First-principles data

Sr2FeTaO6(11-1) surface (space group C2/m) by r²SCAN+rVV10 (remark: from the mean of two faces 2.4 eV apart; about 1.3 eV more on a face of like energy) => electron affinity at the semilocal level 3.01 eV, semi-local DFT ionization potential (IP) 4.87 eV
Hf2ON2(11-3) surface (space group P1) by r²SCAN+rVV10 => electron affinity at the semilocal level 3.40 eV, semi-local DFT ionization potential (IP) 5.73 eV
Ca3(BO3)As(10-12) surface (space group P6_3/mmc) by r²SCAN+rVV10 => electron affinity at the semilocal level 0.32 eV, semi-local DFT ionization potential (IP) 3.17 eV
potassium metaphosphate(001) surface (space group Pnma) by DFT-r2SCAN (remark: the crystal distorts in a learned potential) => electron affinity at the semilocal level 0.92 eV, semi-local DFT ionization potential (IP) 6.52 eV
ScTaO4 (space group C2/c), (010) surface by DFT-r2SCAN => electron affinity at the semilocal level 4.15 eV, semi-local DFT ionization potential (IP) 8.41 eV
PbTeO3 (space group P41), (100) surface by r²SCAN+rVV10 => electron affinity at the semilocal level 2.75 eV, semi-local DFT ionization potential (IP) 5.82 eV
zirconium tungstate(0001) surface (space group P-3m1) by r²SCAN+rVV10 => electron affinity at the semilocal level 5.47 eV, semi-local DFT ionization potential (IP) 9.40 eV
ilmenite NaSbO3 (space group R-3), (0001) surface by DFT-r2SCAN => electron affinity at the semilocal level 2.02 eV, semi-local DFT ionization potential (IP) 5.70 eV
PdSnF6(01-12) surface (space group R-3) by r²SCAN+rVV10 => electron affinity at the semilocal level 6.35 eV, semi-local DFT ionization potential (IP) 8.80 eV
Al2SbP(110) surface (space group I-42d) by r²SCAN+rVV10 => electron affinity at the semilocal level 4.00 eV, semi-local DFT ionization potential (IP) 5.41 eV
Ba2Bi2O5(100) surface (space group P2_1/c) by r²SCAN+rVV10 => electron affinity at the semilocal level 2.70 eV, semi-local DFT ionization potential (IP) 4.96 eV
BaSr2O3(10-12) surface (space group P-3m1) by r²SCAN+rVV10 => electron affinity at the semilocal level 0.76 eV, semi-local DFT ionization potential (IP) 3.87 eV